Computed values

1. CdAl₃N [Pm3̄m, cubic]: GGA-PBEsol mean atomic volume 14.3 Å³/atom
2. YLuO₃ [Pnma, orthorhombic]: r²SCAN softest optical mode frequency at q = 0 (negative if unstable) -60.03 cm^-1, relative permittivity ε_r (electronic contribution, averaged over directions) 4.135, direction-averaged n(0) 2.034
3. Cu3Si [I4/mmm]: GGA-PBEsol mean density of states in a window of roughly ±0.2 eV centred on E_F 0.229 states/eV per atom, average band velocity magnitude at E_F 8.888 10⁵ m/s, ħω_p (directional average) 7.114 eV, ab-plane unscreened plasma frequency 7.459 eV, free-carrier plasma energy in the c direction 6.366 eV, ρ × λ (directional average) 9.348 10⁻¹⁶ Ω m²
4. Cu₂MnSiSe₄ [I4̄2m, tetragonal]: LDA (VWN) net magnetization 0.62 μ_B/atom
5. SrYAgTe3 [Cmcm]: GGA-PBEsol aggregate shear-wave velocity V_S 1.474 km/s, Debye temperature derived from elastic moduli 159.6 K
6. CoPd₃Si₈ [Cmmm, orthorhombic]: GGA-PBEsol bulk resistivity at room temperature 20.3 uOhm cm
7. LuPd2Sn [Fm-3m]: MACE-MPA-0 (machine-learned potential) softest optical mode frequency at q = 0 (negative if unstable) 75.01 cm^-1
8. ordered Mg₁.₅Zn₀.₅PtSi [P3m1, trigonal]: GGA-PBEsol heat of formation -0.59 eV/atom
9. cubic YOF [F-43m]: GGA-PBEsol (remark: without LO-TO splitting) maximum zone-center phonon frequency (no LO-TO splitting) 429 cm^-1
10. Zn₃InGaO₆ [R3m, rhombohedral]: GGA-PBEsol calculated energy band gap 1.00 eV; vs measured: Zn3InGaO6 (amorphous): optical gap = 2.95 eV (298 K, nominal target composition, film Zn content differs, Tauc plot)
11. ZnSnTeO₆ [P312, trigonal]: HSE calculated smallest direct gap 3.385 eV
12. SrGa₂P₂ [P6₃/mmc, hexagonal], at the lattice parameters of SrAl₂P₂: GW (G₀W₀@r2SCAN) calculated smallest direct gap 1.298 eV
13. Na2Be2PAs [P-6m2]: N12 (remark: doubtful) harmonic mean of the directional hole effective masses 0.349 m_e
14. Au₂ZnGeSe₄ [I4̄2m, tetragonal]: DFT-LDA mean density of states in a window of roughly ±0.2 eV centred on E_F 0.099 states/eV per atom
15. ordered Sn₀.₁₂₅Si₀.₈₇₅ [Amm2, orthorhombic], at the lattice parameters of GeSi₇: r²SCAN calculated energy band gap 0.23 eV
16. Ba₂Nb₂O₇ [C2/m, monoclinic], pressurized to 4 GPa: GGA-PBEsol mean atomic volume 16.3 Å³/atom
17. LiSrCuCl₅F [P1, triclinic]: TM highest spin magnetic moment among all atomic sites 0.802 μ_B
18. HfAuCuAl [F4̄3m, cubic]: r2SCAN+SOC heat of formation -0.44 eV/atom
19. Sr2Ru4Si3Ge [Amm2]: r²SCAN heat of formation -0.70 eV/atom
20. ordered Mg₀.₅Hg₀.₅O [R3̄m, rhombohedral], pressurized to 4 GPa: GW (G₀W₀@PBE) calculated energy band gap 2.80 eV
21. ordered CaAl₀.₇₅Ga₀.₂₅AsO [P1, triclinic]: GGA-PBEsol heat of formation -1.69 eV/atom
22. ordered Hf₀.₆Zr₀.₄S₁.₂Se₀.₈ [P3m1, trigonal], pressurized to 1 GPa: r2SCAN+D3(BJ) softest optical mode frequency at q = 0 (negative if unstable) 15.26 cm^-1
23. Na₂ZnO₂ [I4/mmm, tetragonal]: GGA-PBEsol calculated energy band gap 1.76 eV
24. In₄NSb₃ [Pmm2, orthorhombic]: GGA-PBEsol calculated energy band gap 0.00 eV